CuNi3Pd2Te8 [R3m]
functional: r2SCAN
Drude plasma energy ħΩ_p: 3.26 eV
rms band velocity at the Fermi level: 4.12 ×10⁵ m/s
product of resistivity and mean free path: 21.2 ×10⁻¹⁶ Ω m²
minimum plasma frequency: 3.24 eV
highest plasma frequency ωp in any direction: 3.28 eV
figure of merit ρλ along the optimal transport axis: 21.1 ×10⁻¹⁶ Ω m²